DFT results

fluorite-type cobalt disilicide, biaxially strained by +2% in the (001) plane; OFR2; average DOS within approximately ±0.2 eV of the Fermi level 0.350 states/eV per atom; mean Fermi velocity ⟨v_F⟩ 7.269 10⁵ m/s; strain energy 6.745 meV per atom; average in-plane normal stress (+ tensile, − compressive) 4.580 GPa